HSE06 predicts that interstitial Pt in zinc-blende GaAs in F-43m (charge +1, spin 1/2, about C1 symmetry, nucleus: As with 4 Ga at 2.46 to 2.54 Å and 1 Pt at 2.62 Å, 4.28 Å from the atom with the most spin) (remark: the isotropic part lacks core polarization; in a test radical the isotropic part was over 25% off the all-electron value) has a smallest-magnitude principal value of the ⁷⁵As hyperfine tensor of -15.0 MHz, a ⁷⁵As principal hyperfine coupling constant of intermediate magnitude of -20.1 MHz and a ⁷⁵As principal hyperfine coupling constant of largest magnitude of 35.3 MHz.